Al₃AsSe₃ in Cm; r²SCAN and r²SCAN+rVV10; highest infrared-active longitudinal optical mode frequency 449 cm⁻¹
Sr3W2O9 in C2/c; r²SCAN; highest infrared-active longitudinal optical mode frequency 897 cm⁻¹
lithium cadmium borate (LiCdBO₃) in P-1; r²SCAN; highest infrared-active longitudinal optical mode frequency 1380 cm⁻¹
Ca₂ZnN₂ in I4/mmm; r²SCAN; highest infrared-active longitudinal optical mode frequency 794 cm⁻¹